Calculated properties

Ba₂TaO₅ [Pnma, #62] by r2SCAN → magnetisation μ_0M 0.091 T